Computed values

rock-salt MgO, Na_Mg–Na_Mg, charge -1, spin 1/2, about C2v symmetry, nucleus: Mg with 6 O at 2.07 to 2.19 Å, 2.19 Å from the atom with the most spin, mean of 2 alike; hybrid DFT (HSE06) (remark: HSE06, which gave the structure, may spread the hole too far); ²⁵Mg nuclear quadrupole coupling constant 4.24 MHz; asymmetry parameter η 0.02; spin-up minus spin-down electron count in the atom's Voronoi cell -0.004 electrons; PAW-sphere s spin population of the atom -0.001 electrons; p-projected spin magnetization within the atom's PAW sphere -0.001 electrons